Simulation summary

Formula; Space group; Case; Theory; Mean electron effective mass [m_e]
GaBPAs; R3m, #160; -; GLLB-SC; 0.31
BSe; R-3m, #166; -; r2SCAN+D3(BJ); 0.33
AlRbP; C2/m, #12; -; HLE17; 0.50
InCuSi2O6; R3, #146; biaxial ε∥ = +0.5%, (0001) plane; HSE06 hybrid DFT; 0.36